Formula, Space group, Case, Theory, Remark, Result
ordered Mg0.5Zn0.5SnAs2, I-4, In incorporated on the Sn sublattice, a hydrogen-like model (on r2SCAN+rVV10's band mass), a hydrogen-like estimate, acceptor ionisation energy (E_A − E_V) 0.02 eV; deepest defect level measured from the nearest band edge 0.02 eV
CaZnOS, P63mc, Ag on Zn's site, "r2SCAN, against HSE06's band edges", -, acceptor ionisation energy (E_A − E_V) 1.16 eV; deepest defect level measured from the nearest band edge 1.16 eV; defect-related photoluminescence (PL) peak energy 2.39 eV; classical energy barrier to non-radiative capture at the defect 2.93 eV